Simulation summary

Compound & Case & Method & Remark & Infrared intensity I⊥ (per cell, field perpendicular to the surface plane) [km/mol] \\
\hline
amorphous SiO₂ surface model (OH coverage = 4.1 nm⁻²) & band of the symmetric C-H stretch of CH3 bonded to C (mixed with the antisymmetric C-H stretch of CH2 bonded to C and N; the higher in wavenumber of 2 such; one mode per cell) at the reacting site before the step (O)2Hf(NEtMe)2* + H2O → (O)2Hf(NEtMe)(OH)* + HNEtMe (earlier: Hf(NEtMe)4 binds at O-H and loses NEtMe as HNEtMe, then the grafted group loses NEtMe as HNEtMe to another O-H), in-plane cell area of 1.5 nm² & rev-vdW-DF2 & not checked against measurements; one small patch, and a learned potential made the glass & 0.1 \\